DFT results

We ran r2SCAN+rVV10 on the band of the bend of CH bonded to two C and Hf (mixed with the C-C stretch of CH bonded to two C and Hf; the 3rd highest in wavenumber of 6 such; 4 modes per cell) at the reacting site after the step O-H* + HfCp2Cl2 → O-Hf(C5H5)2Cl* + HCl on (101) surface of α-cristobalite SiO2 with 4.9 Q³ silanols/nm² (1.6 nm² cell) (remark: such values missed their lab check in r2SCAN+rVV10; the product may have lower forms) and found that its mean harmonic wavenumber weighted by IR intensity is 1085 cm-1.